First-principles data

Q: What does r2SCAN give for Pd2PtSn [P4/mmm, No. 123]?
A: The C11 is 250 GPa, the C12 is 166 GPa, the C13 is 144 GPa, the C33 is 254 GPa, the C44 is 79.6 GPa and the C66 is 81.8 GPa.